DFT results

| crystal | system | theory | remark | ⁶⁹Ga isotropic hyperfine coupling [MHz] | b(⁶⁹Ga) (axial hf term, A∥ = a + 2b) [MHz] |
|---|---|---|---|---|---|
| wurtzite GaN | iridium interstitial, charge 0, spin 1/2, about Cs symmetry, nucleus: Ga with 4 N at 1.88 to 1.96 Å, 3.63 Å from the atom with the most spin, mean of 2 alike | DFT-HSE06 | the isotropic part lacks core polarization | 0.55 | 3.14 |